FeCuSb (space group R3m) was studied in DFT-r2SCAN, where its unit cell dimension a equals 4.139 Å, its cell parameter along the c axis equals 20.23 Å, its ρ equals 8.006 g cm⁻³, its mean nearest-neighbour (NN) spacing equals 2.559 Å and its minimum distance between any two atoms equals 2.484 Å.
A neutral tungsten antisite on the hafnium site (W<sub>Hf</sub>) in WHfC (space group P31m) (27-atom cell) was studied in r2SCAN+SOC, where its mean density of states in a window of roughly ±0.4 eV centred on E<sub>F</sub> equals 0.360 states/eV per atom.
Within DFT-PBEsol, InPdCa<sub>4</sub> (space group C2/c) is found to have an average volume per atom of 29.3 Å³ per atom.
The (001) surface plane of Ta<sub>3</sub>Li<sub>2</sub>N<sub>5</sub> (space group C2/m) (9.6 Å film) was studied in r2SCAN+D3(BJ) (remark: doubtful: the cell's symmetry or starting geometry may have kept it from a lower structure), where its γ<sub>surf</sub> equals 2.48 J/m².
Within PET-OMAD-S (machine-learned potential), Rh<sub>9</sub>Sc<sub>2</sub>La (space group C2/m) (remark: without LO-TO splitting) is found to have a highest Γ-point phonon frequency of 312 cm^-1.
Within rev-vdW-DF2, the (100) surface plane of Y<sub>3</sub>AsS<sub>2</sub> (space group Immm) (3.9 Å film) is found to have an electron work function of 3.11 eV.
The (11-20) surface plane of Cd<sub>3</sub>Mg<sub>2</sub>SeTe<sub>4</sub> (space group R3m) (6.8 Å film) was studied in DFT-HSE06, where its IP equals 5.98 eV.
A neutral O interstitial in Ca6GeO8 (space group Fm-3m) (30-atom cell, from the pure elements) was studied in SevenNet-0 (machine-learned potential), where its ΔE<sub>f</sub> equals 0.63 eV.
Within DFT-PBEsol, nitrogen incorporated on the oxygen sublattice (N<sub>O</sub>) in anti-Ruddlesden–Popper Bi<sub>2</sub>Ca<sub>4</sub>O (1 in 5) is found to have a substitutional energy of 4.08 eV.
Within DFT-PBEsol, the (100) surface plane of ZnPt<sub>2</sub>SrGe (space group I-4m2) (8.7 Å film) is found to have a γ<sub>surf</sub> of 1.06 J/m².
Within DFT-r2SCAN, a neutral antimony vacancy (V<sub>Sb</sub>) in NiAuSb (space group F-43m) (24-atom cell) is found to have a mean outward relaxation of the nearest neighbours around the defect of 0.078 Å and a largest displacement of a host atom of 0.119 Å.
Pb3SnS3Se (space group R3m) was studied in PET-OMAD-S (machine-learned potential), where its minimum optical phonon frequency ω<sub>min</sub> at the Γ point (imaginary modes negative) equals 34.10 cm^-1.
Within optB86b-vdW, MoW<sub>3</sub>Ta (space group Fmm2) is found to have a computed E<sub>gap</sub> of 0.00 eV.
A slab cut parallel to the (101) plane of IrNb (about 9 Å thick) was studied in PBEsol+SOC, where its computed E<sub>gap</sub> equals 0.00 eV.
Bismuth incorporated on the niobium sublattice (Bi<sub>Nb</sub>) (site 1 of 2) in triclinic niobium trisulfide (1 in 8) was studied in rVV10, where its substitutional energy equals 3.00 eV.
Within DFT-PBEsol, a neutral tin antisite on the silicon site (Sn<sub>Si</sub>) (site 4 of 5) in Sn<sub>7</sub>Si<sub>5</sub> (space group Pm) (24-atom cell, Si-rich) is found to have a ΔE<sub>f</sub> of -0.34 eV.
Within r2SCAN+D3(BJ)-ATM, H substituting for O (5-fold site) in BaAl2O4 (space group P6322) (1 in 24) is found to have a substitutional energy of 6.72 eV.
Within DFT-PBEsol, SnZn<sub>2</sub>As<sub>3</sub> (space group Cc) (remark: without LO-TO splitting) is found to have a highest Γ-point phonon frequency of 229 cm^-1.
Within HISS, the (110) surface plane of AlSc<sub>5</sub>Mg<sub>4</sub> (space group P4/mmm) (7.4 Å film) is found to have a mean density of states in a window of roughly ±0.2 eV centred on E<sub>F</sub> of 0.886 states/eV per atom.
A neutral scandium vacancy (V<sub>Sc</sub>) in Sc<sub>2</sub>LaNO<sub>2</sub> (space group P-3m1) (24-atom cell, from the pure elements) was studied in LAK (remark: doubtful: it includes the strain energy of another functional's geometry), where its ΔE<sub>f</sub> equals 3.64 eV.
Within DFT-r2SCAN, copper incorporated on the zinc sublattice (Cu<sub>Zn</sub>) (site 2 of 5) in Zn<sub>5</sub>Cd<sub>2</sub>Te<sub>7</sub> (space group P1) (1 in 10) is found to have a unit cell dimension a of 4.369 Å, a unit cell dimension b of 7.608 Å, a cell parameter along the c axis of 13.27 Å, a doped-site bond distance d<sub>avg</sub>, averaged over the 4 nearest neighbours of 2.578 Å and a volume change per atom of -1.075 %.
Ga<sub>2</sub>AuMgBa (space group Imm2) was studied in MVS, where its mean density of states in a window of roughly ±0.2 eV centred on E<sub>F</sub> equals 0.432 states/eV per atom.
Co substituting for Ni in LaZr2NiN4 (space group Cmcm) (1 in 4) was studied in DFT-PBEsol, where its mean density of states in a window of roughly ±0.4 eV centred on E<sub>F</sub> equals 0.382 states/eV per atom, its spin polarization around the Fermi energy equals -2.59 %, its net magnetic moment of the simulation cell (spin only) equals 1.175 μB and its largest on-site spin moment equals 0.938 μB.
The (100) surface plane of RaLi<sub>2</sub>GeSe<sub>4</sub> (space group I-42m) (10.5 Å film) was studied in DFT-r2SCAN, where its IP equals 5.94 eV.